{"formula": "In4Hf3PbTe4", "sg": "Pm", "xc": "BEEF-vdW", "remark": "doubtful: it includes the strain energy of another functional's geometry", "ΔEf [eV/atom]": 0.06}
{"formula": "YCo2Ga2", "sg": "I4/mmm", "xc": "DFT (PBEsol)", "computed energy gap [eV]": 0.00}
{"formula": "SiSb", "sg": "R3m", "xc": "rVV10", "C33 [GPa]": 29.65, "C44 [GPa]": 12.17, "Hill-averaged Poisson ratio": 0.239}
{"formula": "ScZrBi", "sg": "I4/mmm", "case": "-1.5% biaxial strain in the (110) plane", "xc": "MACE-MPA-0 (machine-learned potential)", "cell volume per atom [Å³/atom]": 23.9}